crystal	space group	method	nearest neighbours (Cd–F) [Å]	nearest neighbours (Na–F) [Å]
Na₅Cd₃F₁₂	P6̄2m, No. 189	r2SCAN meta-GGA	2.13	2.23